amorphous phase of In-Ga-Zn-O with 4:2:3 cation stoichiometry, H atom (neighbours Ga at 1.69 Å (which has 4 O), In at 1.91 Å (3 O); nearest O at 2.60 and 2.64 Å) at an O vacancy holding one H (charge 0; as H on metal; the missing O was bonded to 2 In and 1 Zn; nearest metals Zn at 1.9 Å, In at 1.9 Å, In at 2.9 Å, In at 2.9 Å and Ga at 3.2 Å); LAK on r2SCAN geometries (remark: not checked against measurements; a learned potential made the glass; this form is never the stable one in HSE06); A_iso(¹H) 136 MHz; weakest principal hyperfine coupling to the hydrogen-1 nucleus 130 MHz; principal hyperfine parameter A_ii of ¹H (second largest in magnitude) 132 MHz; principal ¹H hyperfine coupling constant of greatest magnitude 145 MHz
amorphous InGaZnO₄, H atom (neighbours Ga at 1.70 Å (which has 5 O), In at 1.88 Å (4 O); nearest O at 2.31 and 2.37 Å) at an O vacancy with one H 2.9 Å away (charge 0; as H on metal; the missing O was bonded to 3 In and 1 Ga; the metals nearest to the vacant site are In at 1.8 Å, In at 2.2 Å, Ga at 2.2 Å, In at 3.4 Å and In at 3.6 Å); LAK on r2SCAN geometries (remark: not checked against measurements; a learned potential made the glass; it may ionize in a larger cell; this form is never the stable one in HSE06); A_iso(¹H) 136 MHz; weakest principal hyperfine coupling to the hydrogen-1 nucleus 133 MHz; principal hyperfine parameter A_ii of ¹H (second largest in magnitude) 135 MHz; principal ¹H hyperfine coupling constant of greatest magnitude 140 MHz